Computed values

HSE gives a Hf vacancy neighboring W incorporated on the Hf sublattice (VHf–WHf) in monoclinic hafnium oxide (charge -1, spin 1/2, about C1 symmetry, nucleus: O with 3 Hf at 2.05 to 2.15 Å, 2.57 Å from the atom with the most spin) (remark: this charge is never the stable one) an isotropic ¹⁷O hyperfine coupling a of -13.7 MHz, an axial ¹⁷O hyperfine coupling b (A∥ = a + 2b) of -11.1 MHz, a quadrupole coupling eQVzz/h of ¹⁷O of -0.94 MHz, a field-gradient asymmetry η of 0.76, a net spin on the atom (in its Voronoi cell) of 0.062 electrons and a net s spin on the atom (in its PAW sphere) of 0.002 electrons.
PBEsol on HSE06 geometries gives Ti incorporated on the Zr sublattice neighboring F incorporated on the O sublattice (TiZr–FO) in monoclinic zirconia (space group P21/c) (charge 0, spin 1/2, on the O site with 3 Zr at a mean 2.09 Å, about C1 symmetry, nucleus: O with 1 Ti at 2.03 Å and 2 Zr at 2.05 to 2.11 Å, 2.03 Å from the atom with the most spin) an isotropic ¹⁷O hyperfine coupling a of 5.12 MHz, an axial ¹⁷O hyperfine coupling b (A∥ = a + 2b) of -1.64 MHz, a quadrupole coupling eQVzz/h of ¹⁷O of -1.22 MHz and a net spin on the atom (in its Voronoi cell) of 0.015 electrons.
PBEsol on HSE06 geometries predicts that Y incorporated on the Al sublattice neighboring C incorporated on the O sublattice (YAl–CO) in α-alumina (charge +1, spin 1/2, about C1 symmetry, nucleus: O with 1 C at 1.54 Å and 3 Al at 1.88 to 2.07 Å, 1.54 Å from the atom with the most spin) (remark: a lower, rearranged state exists) has an isotropic ¹⁷O hyperfine coupling a of -1.00 MHz, an axial ¹⁷O hyperfine coupling b (A∥ = a + 2b) of -7.38 MHz, a quadrupole coupling eQVzz/h of ¹⁷O of -8.04 MHz and a net spin on the atom (in its Voronoi cell) of 0.036 electrons.